* low-density a-InGaZnO$_{4}$ model with ρ = 5.24 g·cm⁻³, Ga atom (bonded to 4 O; 3.85 Å from the defect) at an O vacancy (charge +2; the missing O was bonded to 2 In and 2 Zn; nearest metals In at 2.0 Å, Zn at 2.2 Å, Zn at 2.3 Å, Ga at 3.4 Å and Ga at 3.8 Å): r²SCAN (remark: not checked against measurements; a learned potential made the glass; includes a lasting rearrangement of the glass; without the cell's charged background, about 0.2 eV higher per unit of positive charge; with the core hole its sign may differ) ΔE$_{B}$(Ga 1s, initial state) with respect to the pristine-film Ga average -0.09 eV, ΔE$_{B}$(Ga 1s, initial state) with respect to the same site in the defect-free cell -0.14 eV